DFT results

## ordered In0.4Ga0.6P(100) surface in Imm2, No. 44, 6.0 Å thick film
PBE results
calculated band gap: 0.69 eV
experiment: In0.4Ga0.6P (alloy, F-43m): optical gap = 1.85 eV (continuous film 3-3.5 nm thick on GaP(111), ion-implanted and annealed, light absorption edge extrapolation)

## ordered Ag2S0.5Se0.5 in Amm2, No. 38, Sb replacing S, 1/4 substitution
PBE results
a-axis length: 8.089 Å
unit cell dimension b: 4.540 Å
length of lattice vector c: 7.940 Å
average distance from the impurity site to the 5 nearest atoms: 2.733 Å
relative change in mean atomic volume: 2.710 %

## B19 WIr
PET-MAD-S 1.6 (machine-learned potential) results
ΔHf: -0.30 eV/atom

## Ga3PAsSb(010) surface in Imm2, No. 44, 6.1 Å thick film
WC results
remark: doubtful: it includes the strain energy of another functional's geometry
surface energy γ: 0.71 J m-2

## platinum diarsenide (PtAs2) in P-3m1, No. 164
PBE results
D(E) averaged from about 0.2 eV below to about 0.2 eV above EF: 0.459 states/eV per atom
average electron speed at the Fermi level: 9.805 10⁵ m/s

## ordered W0.5Mo0.5O2 in Cm, No. 8, free-standing 2D crystal, 2L
r2SCAN+D3(BJ) results
cleavage energy Ecl: 0.45 J m-2

## ordered InP0.25As0.75 in Amm2, No. 38, neutral As on the In site (next to 2 As and 2 P), simulation box of 32 atoms
r2SCAN results
calculated max. energy gap near EF: 0.205 eV
calculated energy of the lowest unoccupied state relative to the highest occupied state: 0.205 eV

## HfTiO4 in P21/m, (010) surface, 7.3 Å film
HSEsol results
remark: doubtful: the cells may differ in a second way, such as a distortion that only some of them made, so their differences needn't come from the stated change
E_vac − E_VBM: 8.52 eV

## HfNbC2(11-20) surface in R-3m, No. 166, 9.7 Å thick film
PBE results
WF: 3.63 eV

## Pt2S2SeTe(010) surface in Cm, No. 8, 5.6 Å thick film
PBE results
WF: 5.29 eV

## NbSi2C3 in P3m1, (11-20) surface, 7.9 Å film
r2SCAN results
WF: 4.17 eV

## SnPt2S3Se3 in Cm, No. 8, free-standing 2D crystal, 2L
PBE+D3(BJ) results
remark: doubtful
CBM depth below vacuum: 4.69 eV